First-principles data

Task: estimate the DFT-PBEsol result for Cd3SeTe2 (space group P3m1).
Answer: formation energy -0.42 eV per atom

Q: What does PBEsol+D3(BJ) give for In2SeS (space group Cm) (Cm order with 39% unlike pairs) (remark: doubtful: it includes the strain energy of another functional's geometry)?
A: The formation energy is -0.50 eV per atom.

Task: estimate the DFT-PBE result for Mn3Ta7B8 (space group P6/mmm).
Answer: formation energy -0.71 eV per atom

Q: What does MACE-MPA-0 (machine-learned potential) give for Ag2MgSiO4 (space group I-4)?
A: The formation energy is -1.88 eV per atom.

Q: What does TPSS give for TiBiO3 (space group R3m) (remark: doubtful: it includes the strain energy of another functional's geometry)?
A: The formation energy is -2.06 eV per atom.

Q: What does DFT-PBE give for Zn3S2Se (space group R3) (remark: doubtful: it includes the strain energy of another functional's geometry)?
A: The formation energy is -0.77 eV per atom.

Task: estimate the DFT-PBEsol result for Pt3Ti5Si8 (space group Pm).
Answer: formation energy -0.67 eV per atom

Task: estimate the DFT (LDA) result for ZrPCl (space group P3m1) (remark: doubtful: it includes the strain energy of another functional's geometry).
Answer: formation energy -1.24 eV per atom

Q: What does DFT (LDA) give for MnCsP (space group P4/nmm) (spins ferromagnetic) (remark: doubtful: it includes the strain energy of another functional's geometry)?
A: The formation energy is -0.46 eV per atom.

Task: estimate the vdW-DF-cx result for CdSnS2 (space group P4mm).
Answer: formation energy -0.41 eV per atom

Q: What does PET-OMAD-S (machine-learned potential) give for GePb7 (space group P-43m)?
A: The formation energy is 0.27 eV per atom.

Task: estimate the DFT-r2SCAN result for Cu4PtCo2 (space group R3m) (remark: doubtful: it includes the strain energy of another functional's geometry).
Answer: formation energy 0.07 eV per atom

Task: estimate the DFT-r2SCAN result for Zr2HfCN2 (space group Immm) (remark: doubtful: it includes the strain energy of another functional's geometry).
Answer: formation energy -1.75 eV per atom

Task: estimate the DFT (LDA) result for rhombohedral Sb2Se3 (space group R-3m).
Answer: formation energy -0.25 eV per atom
In experiments on Sb2Se3 (Pnma), the formation enthalpy is -128.7 kJ/mol (298.15 K, weighted average of two determinations, calorimetry).

Task: estimate the PBE+D3(BJ) result for Bi3Te2O (space group P-3m1).
Answer: formation energy -0.34 eV per atom

Task: estimate the DFT-PBE result for In2YN3 (space group P-3m1).
Answer: formation energy -0.37 eV per atom

Task: estimate the MACE-MPA-0+D3(BJ) (machine-learned potential) result for Cu3In2YO6 (space group C2/m).
Answer: formation energy -1.65 eV per atom

Q: What does PET-OMAD-S (machine-learned potential) give for AlRh4Zr2Sb (space group R-3m)?
A: The formation energy is -0.84 eV per atom.

Task: estimate the DFT-PBE result for Ba2BiTaO6 (space group P4/mmm).
Answer: formation energy -2.40 eV per atom

Task: estimate the DFT-PBEsol result for cubic BiLi3.
Answer: formation energy -0.57 eV per atom
When BiLi3 (Fm-3m) is measured, the formation enthalpy is -234 kJ/mol.

Task: estimate the DFT-PBE result for Co21Nd5B4 (space group P6/mmm).
Answer: formation energy -0.18 eV per atom

Task: estimate the DFT (LDA) result for HgCa2Sb (space group Fm-3m).
Answer: formation energy -0.85 eV per atom

Task: estimate the MACE-MPA-0 (machine-learned potential) result for YSr2SbO6 (space group I4/m).
Answer: formation energy -2.83 eV per atom

Task: estimate the PET-MAD-S 1.6 (machine-learned potential) result for ordered W0.5Mo0.5Te2 (space group Cm) (remark: doubtful: it includes the strain energy of another functional's geometry).
Answer: formation energy -0.19 eV per atom

Task: estimate the DFT-PBE result for Al3Cu2Ir (space group Fmm2) (remark: doubtful: it includes the strain energy of another functional's geometry).
Answer: formation energy -0.23 eV per atom

Task: estimate the MACE-MPA-0 (machine-learned potential) result for MoCo (space group P-6m2).
Answer: formation energy 0.21 eV per atom

Task: estimate the PBE+U result for Cr3Co2Ba5O14 (space group P1).
Answer: formation energy -2.44 eV per atom

Task: estimate the PET-OMat-S (machine-learned potential) result for NbTa2CN2 (space group Imm2).
Answer: formation energy -0.85 eV per atom

Q: What does DFT-PBE give for NbTiPb2Se6 (space group P-3m1)?
A: The formation energy is -0.62 eV per atom.

Q: What does DFT-PBEsol give for WVCN (space group P3m1)?
A: The formation energy is -0.69 eV per atom.

Q: What does PBEsol+D3 give for B2Al3As4Sb (space group Cm) (remark: doubtful: it includes the strain energy of another functional's geometry)?
A: The formation energy is 0.04 eV per atom.

Q: What does PW91 give for GeSb2Se4 (space group I-4m2)?
A: The formation energy is -0.18 eV per atom.